First-principles data

GaAs, Se(As) defect, q = +1, without phonon-carrier scattering | r²SCAN + T-matrix and Boltzmann transport (remark: this method missed its lab check on dopants that give free carriers; the defect's scattering is probably a little low) | lattice thermal conductivity (LTC) with 1 × 10^17 defects/cm^3 at T = 300 K: 42.6 W/(m K) | phononic thermal conductivity at 300 K with 1 × 10¹⁸ defects per cubic centimeter: 42.5 W/(m K) | phonon thermal conductivity at 300 K and a defect density of 1 × 10¹⁹ cm⁻³: 42.0 W/(m K) | lattice thermal conductivity at 300 K for a defect concentration of 1 × 10²⁰ cm⁻³: 38.3 W/(m K) | phononic thermal conductivity at 300 K with 1 × 10²¹ defects per cubic centimetre: 24.4 W/(m K)